Computed values

When InGaO3 (I4/mcm) is calculated with PBE, the CBM effective mass is 0.12 mₑ.